Simulation summary

gas-phase formation of Nb(SiH3)I4 and SiH3I from NbI5 and Si2H6 by silylation by ωB97M-V//ωB97X-D3(BJ) (remark: not checked against measurements) -> reaction Gibbs free energy (T = 100 °C, p = 1 bar) -14.2 kJ mol⁻¹, reaction Gibbs free energy (T = 200 °C, p = 1 bar) -14.9 kJ mol⁻¹, reaction Gibbs free energy (T = 300 °C, p = 1 bar) -15.6 kJ mol⁻¹, reaction Gibbs free energy (T = 400 °C, p = 1 bar) -16.3 kJ mol⁻¹